CuHgPd2(101) surface [P4/mmm, no. 123] by r2SCAN meta-GGA => surface energy 1.3 J/m2
Ir4Ge3 [I-43d], (310) surface by r2SCAN meta-GGA (remark: perhaps lowered by a distortion) => surface energy 0.2 J/m2
Br2Co(610) surface [Pnma, no. 62] by r2SCAN+rVV10 => surface energy 0.4 J/m2
BaF6Kr2(112) surface [C2/m, no. 12] by r2SCAN meta-GGA => surface energy 0.1 J/m2
Au2MoO6(102) surface [P42/mnm, no. 136] by r2SCAN meta-GGA (remark: perhaps lowered by a distortion) => surface energy 0.1 J/m2
ZrNb3Fe8 [P3m1], (01-12) surface by DFT (PBEsol) => surface energy 3.1 J/m2
Fe3Al [Pm-3n], (321) surface by r2SCAN meta-GGA => surface energy 2.2 J/m2
Fe9SiTh2(0001) surface [P3m1, no. 156] by r2SCAN meta-GGA => surface energy 1.8 J/m2
Co3MnSc2(11-23) surface [P63/mmc, no. 194] by r2SCAN+rVV10 => surface energy 2.3 J/m2
TcMn4OsZn2C [Pmmm], (100) surface by r2SCAN meta-GGA => surface energy 2.0 J/m2
MnFeAs [P-62m], (11-22) surface by r2SCAN meta-GGA => surface energy 1.1 J/m2
Na2Zn2O3 [P41212], (001) surface by r2SCAN meta-GGA => surface energy 0.8 J/m2